Calculated properties

According to r²SCAN+D3(BJ), Bi2Te in P4/nmm, no. 129 (at a pressure of 1 GPa) has a density of states within about 0.2 eV of the Fermi energy of 0.530 states/eV per atom.

At the vdW-DF-cx level, As4CdZn in F222, no. 22 shows a reciprocal of the direction-averaged inverse hole effective mass of 0.221 m0.